DFT results

Calculations on the reaction O-H* + B(OiPr)3 → O-B(OiPr)2* + iPrOH (first ligand exchange) on (101) surface of α-cristobalite SiO2 with 4.9 Q³ silanols per nm² (slab area 1.63 nm² per cell) with transition-state theory on HSE06-D3(BJ)//r²SCAN+rVV10 with a ωB97M-V cluster correction (remark: r2SCAN+rVV10 missed its lab check on barriers) yield a log10 of the rate constant of crossing the barrier in s⁻¹ (from the adsorbed state, 100 °C) of -0.5, a log10 of the rate constant of crossing the barrier in s⁻¹ (from the adsorbed state, 200 °C) of 2.1, a log10 of the rate constant of crossing the barrier in s⁻¹ (from the adsorbed state, 300 °C) of 3.8 and a log10 of the rate constant of crossing the barrier in s⁻¹ (from the adsorbed state, 400 °C) of 4.9.